Calculated properties

amorphous SiO2 with 4.1 Si-CH3 per nm², O atom (in O4Ru; bonded to Ru; one of 2 alike) of reacted RuO4 (turned into CH3O4Ru (with CH3 from the slab, on Si)), coverage 0.69 per nm²
functional: r2SCAN ΔSCF on r2SCAN+rVV10 geometries
remark: its lab check passed, but had no case like this; one small patch, and a learned potential made the glass; other products may be lower
initial-state part of the O 1s shift (relative to the substrate's own line): 1.31 eV